Calculated properties

PET-OMAD-S (machine-learned potential) gives ScVGe2 [Pmn21] an E_f of -0.52 eV atom⁻¹.

HSE06 hybrid DFT predicts that an isolated sheet of BiScSe₂Te (two layers, turned 180°, Te over Sc) (remark: doubtful) has an E_vac − E_CBM of 6.11 eV.

PET-OMAD-S (machine-learned potential) gives ScAlN2 [P3m1] a mean atomic volume of 12.3 Å3/atom.

HSE06@PBE predicts that As₄CGe₂O₂Si [P1] (1 + 1 superlattice) has a computed electronic band gap of 1.12 eV.

DFT-LDA predicts that Mo₃Nb₂W₃ [R3̄m] (1 + 1 superlattice) has an E_f of -0.07 eV atom⁻¹.

DFT (PBE) gives Al2SbAs [Pmc21] (1 + 1 superlattice) an E_f of -0.30 eV atom⁻¹.

PBE+D3(BJ) gives a sheet of ZrCl an E_f of -1.36 eV atom⁻¹.

DFT (PBEsol) gives AlGaN₂ [P4̄m2] (4 + 4 superlattice) an effective mass of electrons of 0.25 m₀.